First-principles data

Crystal, Space group, System, Functional, Result
CoAg4Cu3, Pm, -, PBEsol+DMFT, calculated band gap 0.00 eV
Co3Ga2Al, I4/mmm, "I4/mmm configuration, 56% heteroatomic pairs", SevenNet-0 (machine-learned potential), volume 11.9 Å³/atom